Simulation summary

An O atom (bonded to C and Ti; one of 3 alike) of intact adsorbed Ti(OMe)4 on amorphous SiO₂ surface with OH at an areal density of 4.1 nm⁻² (coverage = 0.69/nm2) was studied in r2SCAN ΔSCF on r2SCAN+rVV10 geometries (remark: not checked against measurements; one small patch, and a learned potential made the glass; the surface is metastable, as it has a lower form), where its core-level O 1s binding-energy shift (relative to O bonded to C and Ti in gaseous Ti(OMe)4) equals 0.28 eV, its initial-state part of the O 1s shift (relative to O bonded to C and Ti in gaseous Ti(OMe)4) equals 1.02 eV and its final-state (screening) part of the O 1s shift (relative to O bonded to C and Ti in gaseous Ti(OMe)4) equals -0.74 eV.
Within HSE06 ΔSCF on r2SCAN geometries, an O atom (of a hydroxyl; neighbours In at 2.22 Å (which has 5 O), In at 2.28 Å (6 O), In at 2.42 Å (5 O); H at 0.973 Å; 0.97 Å from the defect) at interstitial H (charge +1; as a hydroxyl; nearest metals In at 2.6 Å, In at 2.8 Å, In at 2.9 Å, In at 3.0 Å and Ga at 3.1 Å) in amorphous mixed oxide of indium, gallium and zinc in the atomic proportions 2:2:1 (remark: a learned potential made the glass; without the cell's charged background, about 0.2 eV higher per unit of positive charge) is found to have a core-level O 1s binding-energy shift (relative to its element's mean in the defect-free film) of 1.53 eV.